Calculated properties

TlSbHf2O6 (Amm2) by DFT (PBE) (remark: doubtful: it includes the strain energy of another functional's geometry) -> enthalpy of formation -2.46 eV atom⁻¹
ordered Ta0.75Nb0.25C (No. 47) by DFT (PBE) -> enthalpy of formation -0.66 eV atom⁻¹
Sc2BiAlO6 (R3) by DFT (r2SCAN) -> enthalpy of formation -3.03 eV atom⁻¹
OSn (No. 225) by SevenNet-0 (machine-learned potential) (remark: doubtful: it includes the strain energy of another functional's geometry) -> enthalpy of formation -0.85 eV atom⁻¹; vs measured: OSn (P4/nmm): formation enthalpy -285.8 kJ/mol, or -1.481 eV/atom (298 K)
C3La2 (No. 220) by DFT (PBE) (remark: doubtful: it includes the strain energy of another functional's geometry) -> enthalpy of formation -0.24 eV atom⁻¹
GdPt2Si2 (No. 139) by MACE-MPA-0 (machine-learned potential) -> enthalpy of formation -1.04 eV atom⁻¹
C2La4N5 (No. 12) by DFT (PBE) -> enthalpy of formation -1.00 eV atom⁻¹
Ag3Au3Ga2 (No. 187) by PET-OMat-S (machine-learned potential) -> enthalpy of formation -0.07 eV atom⁻¹
NbMoAs4 (Cm) by DFT (PBEsol) -> enthalpy of formation -0.40 eV atom⁻¹
OTeV (No. 31) by DFT (PBEsol) -> enthalpy of formation -1.24 eV atom⁻¹
Ge2InSbTe5 (No. 156) by rVV10 -> enthalpy of formation -0.14 eV atom⁻¹
Mn3Pt2Re3 (No. 38) by DFT-LDA (remark: doubtful: it includes the strain energy of another functional's geometry) -> enthalpy of formation -0.17 eV atom⁻¹